First-principles data

According to RPA@r²SCAN, TlNaO (space group Pmmn) (remark: doubtful: it includes the strain energy of another functional's geometry) has a formation enthalpy of -1.07 eV/atom.

At the hybrid DFT (HSE06) level, FeGe2 (iron digermanide) (space group I4/mcm) (remark: doubtful: it includes the strain energy of another functional's geometry) shows a formation enthalpy of 0.12 eV/atom.

According to hybrid DFT (HSE06), Mn2Pt3Fe2 (space group C2/m) (remark: not the ground state) has a formation enthalpy of -0.51 eV/atom.

According to DFT (PBEsol), CuNi5Sb2 (space group R-3m) has a formation enthalpy of -0.12 eV/atom.